Computed values

* a-MgSiO3, reaction Si-O + NH3 → Si-NH2 + H-O of one molecule with one Si-O bond, at one 1.62 Å bond picked as typical, with the attacked Si bonded to 4 O, and the leaving O to 1 Si and 3 Mg at angles of 80°, 128° and 139° to the bond: r2SCAN on r2SCAN+rVV10 geometries (remark: barely checked against measurements; a learned potential made the glass; other bonds change too; probably about 0.2 eV too low, to judge by coupled cluster on molecules; the search is unsure in glasses with a metal; the highest of 3 saddles; includes the molecule's move from another atom, where it may react more easily) activation energy Ea from the lowest-energy pre-reaction state at the bond 1.65 eV
* Ge(100)-(2×1), with one Cl on each dimer atom, etch step H(g) → H (on its neighbour Ge), with the surface's Ge-Ge parted (the first reaction of H• near the Ge-Ge back bond of (*Ge)2GeCl2; once the site has reacted with 1 Cl2), 1.28 nm² cell: HSE06-D3(BJ)//r2SCAN+rVV10 (remark: this method missed its lab check on barriers; a lower path may exist; another bond may react more easily; includes the strain of a crowded layer; semilocal DFT tends to lower or remove radicals' barriers; the saddle may be that of another motion) activation energy from the adsorbed state 0.05 eV, ΔETS (relative to the separated reactants) 0.02 eV, backward reaction barrier 0.99 eV, Ea,overall (largest rise from any state to a later one) 0.05 eV
* otherwise clean Si0.5Ge0.5(001)-2×1, strained to the lattice of Si (−2.0%), reaction Cl* + H* → HCl(g) (recombinative desorption) at neighbouring atoms of two dimers in one row (Ge-Cl and Ge-H), 2.36 nm² cell: RPBE//r2SCAN+rVV10 (remark: r2SCAN+rVV10 missed its lab check on barriers; one random arrangement of the alloy; the saddle may be that of another motion) activation energy 1.11 eV, reverse activation energy from the adsorbed products 0.10 eV, overall activation energy, largest rise from any state to a later one, with desorption included 1.11 eV
* α-quartz SiO2(0001) with 9.7 geminal silanols per nm², etch step (*O)2SiF(OH) + HF(g) + H2O(g) → (*O)SiF2(OH) + *OH + H2O(g) (HF breaking the Si-O back bond, with H2O as the proton's relay), 1.44 nm² cell: r2SCAN+rVV10 (remark: this method missed its lab check on barriers; a higher saddle may lie on the way; the saddle covers only a later part of the step) activation energy from the adsorbed state 1.34 eV, ΔETS (relative to the separated reactants) 0.25 eV
* Si(111) capped by a monolayer of H, one on each topmost Si, etch step (*Si)SiH2(OH) + HF(g) → *SiH + SiH2F(OH)(g) (HF breaking the last Si-Si back bond), 1.15 nm² cell: ωB97M-V//r2SCAN+rVV10 with a CCSD(T) cluster correction (remark: r2SCAN+rVV10 missed its lab check on barriers) activation energy from the adsorbed state 1.82 eV, ΔETS (relative to the separated reactants) 1.43 eV, reverse activation energy from the adsorbed products 2.92 eV
* bare Mo(110) surface, reaction HfCpCl3 → C5H4Cl3Hf* + H* (by C-H scission; HfCpCl3 = trichloro(cyclopentadienyl)hafnium), 1.12 nm² cell: RPBE//r2SCAN+rVV10 (remark: r2SCAN+rVV10 missed its lab check on barriers; a lower path may exist; other bonds change too; the adsorbed molecule has a nearly broken bond) activation barrier from the adsorbed state 0.66 eV
* β-Si3N4(0001) with a NH2 coverage of 6.0 nm⁻² and a NH coverage of 6.0 nm⁻², etch step (*N)2(*NH)Si(NH2) + H2O(g) → (*N)(*NH)Si(NH2)(OH) + *NH (H2O breaking the Si-N back bond (to *N)), 1.50 nm² cell: RPBE//r2SCAN+rVV10 (remark: r2SCAN+rVV10 missed its lab check on barriers; the saddle may be that of another motion) activation energy from the adsorbed state 2.44 eV, ΔETS (relative to the separated reactants) 2.25 eV, backward reaction barrier 0.43 eV
* bare Ru(0001) surface, reaction C2H3O2* + NH3 → AcOH + NH2* at a full inhibitor layer of acetic acid (bound by AcOH → C2H3O2* + ½ H2; 7.6 per nm²), 1.57 nm² cell: optB88-vdW//r2SCAN+rVV10 (remark: r2SCAN+rVV10 missed its lab check on layers' densities and losses; includes a rearrangement of the surface) activation barrier from the adsorbed state 1.39 eV
* native oxide of molybdenum, modeled as amorphous MoO3 with 4.1 OH per nm², reaction MoOF4 → MoOF3* + F*, 1.46 nm² cell: rev-vdW-DF2//r2SCAN+rVV10 (remark: r2SCAN+rVV10 missed its lab check on barriers; from a constrained structure, not a true saddle; one patch of a glass that a learned potential made) activation barrier from the adsorbed state 1.07 eV, saddle-point energy relative to the isolated reactants 0.23 eV
* clean GaN(000-1)-2×2 with Ga adatoms, reaction GaCl3(g) → GaCl2* + Cl* (dissociative adsorption; GaCl2 goes to the N rest atom and Cl to the Ga adatom) at an adatom and the nearest rest atom (bare Ga and bare N), 1.05 nm² cell: ωB97M-V//r2SCAN+rVV10 (remark: r2SCAN+rVV10 missed its lab check on barriers) activation energy from the adsorbed state 0.41 eV, energy of the transition state above the separated reactants -4.40 eV, backward reaction barrier 0.65 eV
* Cu2O(100) with 5.6 bridging OH per nm² (a model of copper's native oxide), carrying the product of Mo(CO)6 → Mo(CO)5* + CO, reaction Mo(CO)5* + H2 → Mo(CO)5(H2) (which leaves the surface), 1.43 nm² cell: optB88-vdW//r2SCAN+rVV10 (remark: not checked against measurements) activation barrier from the adsorbed state 0.76 eV, saddle-point energy relative to the isolated reactants 0.66 eV, reaction energy before product desorption, relative to the separated reactants 0.32 eV
* amorphous HfO2 with 6.7 F per nm², etch step *HfF4 + *O + HF(g) + H2O(g) → *HfF4-F + *O-H + H2O(g) (HF splitting its H-F bond over HfF4 and O, with H2O as the proton's relay), at a site where one Hf atom starts bonded to O at 1.96, O at 2.03, O at 2.03, F at 2.16, F at 2.18, F at 2.25, F at 2.43 Å, 1.19 nm² cell: rev-vdW-DF2//r2SCAN+rVV10 (remark: not checked against measurements; a barrierless path may exist; a higher saddle may lie on the way; one patch of a glass that a learned potential made; one site of one small amorphous model; the saddle covers only a later part of the step; the surface is metastable, as it has a lower form) activation energy from the adsorbed state 0.21 eV, ΔETS (relative to the separated reactants) -1.52 eV
* TiN(100) (clean surface), reaction Ru(tmm)(CO)3 → Ru(tmm)(CO)2* + CO* (Ru(tmm)(CO)3 = tricarbonyl(trimethylenemethane)ruthenium) at a full inhibitor layer of acetylacetone (enol) (bound by Hacac → C5H7O2* + ½ H2; 3.4 per nm²), 1.78 nm² cell: r2SCAN+rVV10 (remark: not checked against measurements; from a constrained structure, not a true saddle; its electronic state is in doubt) activation barrier from the adsorbed state 3.20 eV
* clean (001) surface of C54-TiSi2, reaction MoCp2H2 → MoH(C5H5)2* + H* (MoCp2H2 = bis(cyclopentadienyl)dihydridomolybdenum), 1.57 nm² cell: RPBE//r2SCAN+rVV10 (remark: r2SCAN+rVV10 missed its lab check on barriers; a higher saddle may lie on the way; the adsorbed molecule has a nearly broken bond; the slab has a lower form) activation barrier from the adsorbed state 0.34 eV
* H-covered 4H-SiC(0001) with bilayer steps, apart from the reacting sites, reaction NH3(g) → NH2* + H* (dissociative adsorption) at two neighbouring atoms of a step's edge (bare C and bare C), 2.62 nm² cell: r2SCAN+rVV10 (remark: this method missed its lab check on barriers; a spin crossing wasn't calculated) activation energy from the adsorbed state 0.23 eV, energy of the transition state above the separated reactants -0.89 eV, backward reaction barrier 1.80 eV
* otherwise H-terminated Si0.25Ge0.75(001)-(2×1), reaction Si2H6(g) → SiH3* + SiH3* (dissociative adsorption) at the two atoms of one dimer (bare Si and bare Si), 2.51 nm² cell: r2SCAN+rVV10 (remark: this method missed its lab check on barriers; one random arrangement of the alloy) activation energy from the adsorbed state 0.53 eV, energy of the transition state above the separated reactants 0.09 eV, backward reaction barrier 2.72 eV, Ea,overall (largest energy increase from any state to a later one) 0.53 eV
* amorphous Al2O3 film surface with an areal OH density of 7.2/nm², reaction Ru(cymene)(chd) → Ru(cymene)* + chd (Ru(cymene)(chd) = (1,3-cyclohexadiene)(p-cymene)ruthenium), 1.11 nm² cell: HSE06-D3(BJ)//r2SCAN+rVV10 (remark: r2SCAN+rVV10 missed its lab check on barriers; a lower path may exist; crowded by its periodic images; includes a surface proton's move; one patch of a glass that a learned potential made; the products lie above the transition state; the saddle may be that of another motion; the slab has a lower form) activation barrier from the adsorbed state 1.51 eV
* amorphous TiO2 film surface with an areal OH density of 4.1/nm², reaction C6H11O* + H* → C6H12O at a full inhibitor layer of 3-hexyne (bound by hexyne + H* → C6H11*; 2.7 per nm²), 1.46 nm² cell: HSE06-D3(BJ)//r2SCAN+rVV10 (remark: r2SCAN+rVV10 missed its lab check on layers' densities and losses; one patch of a glass that a learned potential made) activation barrier 0.95 eV, ΔEr (products adsorbed on the surface) 0.75 eV, ΔE_rxn to the separated products 2.23 eV, energy required to desorb the gaseous product 1.48 eV
* 2×1 reconstruction of the clean Ge(001) surface, reaction PH3(g) → PH2* + H* (dissociative adsorption; PH2 goes to the Ga atom and H to the Ge atom) at the two atoms of one dimer (bare Ge and bare Ga), 2.56 nm² cell: HSE06-D3(BJ)//r2SCAN+rVV10 (remark: r2SCAN+rVV10 missed its lab check on barriers; the adsorbed state is at another site) activation energy from the adsorbed state 1.35 eV
* a-Si:H with C_H = 10 at.% (simulation cell: H12Si108), reaction Si-Si + H2 → Si-H + H-Si of one molecule with one Si-Si bond, at the bond with the lowest transition state found: PBE0-D3(BJ) on r2SCAN+rVV10 geometries (remark: barely checked against measurements; a learned potential made the glass; probably about 0.2 eV too low, to judge by coupled cluster on molecules) activation energy Ea from the lowest-energy pre-reaction state at the bond 0.79 eV
* clean bixbyite In2O3(111), ligand transfer O* + NbF5 → O-NbF4* + F*, which hands F to a top In atom (originally bonded to 5 O), 1.78 nm² cell: RPBE//r2SCAN+rVV10 (remark: not checked against measurements; a higher saddle may lie on the way) activation energy from the adsorbed state 0.93 eV, ΔETS (relative to the separated reactants) -0.04 eV, backward reaction barrier 0.79 eV
* bare W(110) surface, reaction [C2H3O2]* + MoO2Cl2 → Cl* + [C2H3O2]MoO2Cl* at a full inhibitor layer of acetic acid (bound by AcOH → C2H3O2* + ½ H2; 7.4 per nm²), 1.48 nm² cell: optB88-vdW//r2SCAN+rVV10 (remark: not checked against measurements; an unconfirmed saddle; the adsorbed precursor is ionized, so this holds only at about one per cell) activation barrier from the adsorbed state 2.15 eV
* pristine mixed-dimer-terminated InP(001)-2×4, reaction Zn(CH3)2(g) → ZnCH3* + CH3* (dissociative adsorption; ZnCH3 goes to the P atom and CH3 to the In atom) at the two atoms of one dimer (bare In and bare P), 2.77 nm² cell: r2SCAN+rVV10 (remark: this method missed its lab check on barriers; no saddle was found; the barrier from the intact adsorbed state is unknown) activation barrier relative to the start of the reaction pathway 0.00 eV
* clean silicon (001) 2×1 surface under an equibiaxial in-plane strain of −3.0%, reaction Bi (second layer) + Si (top layer) → Bi (top layer) + Si (second layer) (direct exchange between the top two layers; the two bonded atoms swap places directly, with no adatom or vacancy to help), 2.22 nm² cell: rev-vdW-DF2//r2SCAN+rVV10 (remark: not checked against measurements) transition-state energy relative to an intermediate 0.45 eV, backward reaction barrier 1.72 eV